Al on the Zr sublattice at the 180° domain boundary on (100) in polar orthorhombic ZrO2 (Pca2_1, No. 29), with the tetragonal pattern reversed and the polar layers in register, charge -1, defect at (0, 0, 0) of the non-polar parent's cell, one defect per 51 Å² of wall by LDA on r2SCAN+rVV10 geometries (remark: not checked against measurements; uncorrected for its images' field, which can attract the wall) -> abs(ΔE) between the two domains 0.005 eV
Gd in place of Hf paired with a vacancy of O at the 180° domain wall on (010) in polar orthorhombic (Pca21) Hf0.5Zr0.5O2, with the tetragonal pattern kept and the polar layers in register, cations ordered in planes that alternate along c, charge +1, defect at (0, 0, 0) and (0.25, -0.25, 0.25) of the non-polar parent's cell, 3-fold O site, one defect per 53 Å² of wall by r2SCAN+rVV10 (remark: not checked against measurements; uncorrected for its images' field, which can attract the wall) -> abs(ΔE) between the two domains 0.093 eV